Calculated properties

DFT-r2SCAN predicts that ScInSe<sub>2</sub> in R3m, #160 has a volume of 25.6 Å^3/atom.